First-principles data

r2SCAN meta-GGA run on polar orthorhombic hafnium oxide in Pca2_1, native O interstitial next to Hf-site Zr finished: metastable (1+/0) donor level above the valence band = 0.13 eV, metastable (0/1-) acceptor level above the valence band = 1.88 eV, metastable (1-/2-) double acceptor level above the valence band = 1.12 eV
HSE06 hybrid DFT run on monoclinic zirconia in P2_1/c, Zr-site Y next to O-site C finished: metastable (4+/3+) transition level above the valence band = 1.89 eV, metastable (4+/3+) transition level below the conduction band = 3.32 eV, metastable (2+/1+) double donor level above the valence band = 3.31 eV, metastable (2+/1+) double donor level below the conduction band = 1.89 eV, metastable (1+/0) donor level above the valence band = 3.03 eV, metastable (1+/0) donor level below the conduction band = 2.17 eV
r2SCAN meta-GGA run on HZO (HfZrO4) in Pc, Hf-site Ga next to O-site F, alloy in an ordered configuration finished: metastable (0/1-) acceptor level above the valence band = 4.39 eV
HSE06 hybrid DFT run on α-alumina, O-site N next to Al-site C finished: metastable (3+/2+) triple donor level above the valence band = 1.36 eV, metastable (3+/2+) triple donor level below the conduction band = 6.75 eV, metastable (2+/1+) double donor level above the valence band = 1.66 eV, metastable (2+/1+) double donor level below the conduction band = 6.45 eV, metastable (1+/0) donor level above the valence band = 1.19 eV, metastable (1+/0) donor level below the conduction band = 6.92 eV
r2SCAN meta-GGA run on beta-Ga2O3 in C2/m, Ca on Ga's site next to N on O's site finished: metastable (3+/2+) triple donor level above the valence band = 0.29 eV, metastable (0/1-) acceptor level above the valence band = 1.17 eV
HSE06 hybrid DFT run on HfSiO4 in I41/amd, B on Si's site next to B on Si's site finished: metastable (1-/2-) double acceptor level above the valence band = 1.39 eV, metastable (1-/2-) double acceptor level below the conduction band = 5.85 eV
HSE06 hybrid DFT run on alpha-quartz silica, native O interstitial next to Si-site C finished: metastable (0/1-) acceptor level above the valence band = 4.95 eV, metastable (0/1-) acceptor level below the conduction band = 2.83 eV
HSE06 hybrid DFT run on IGZO (InGaZnO4) in P2/m, F in an interstitial position next to F in an interstitial position, alloy in an ordered configuration finished: metastable (0/1-) acceptor level above the valence band = 2.13 eV, metastable (0/1-) acceptor level below the conduction band = 0.85 eV, metastable (1-/2-) double acceptor level above the valence band = 1.76 eV, metastable (1-/2-) double acceptor level below the conduction band = 1.22 eV